Simulation summary

* PbSbAsO6 (P312): r²SCAN+rVV10 volume 13.6 Å3/atom
* TiNbMo2(010) surface (Imm2), 6.7 Å thick: PBEsol DOS near E_F (about ±0.2 eV) 1.360 states/eV per atom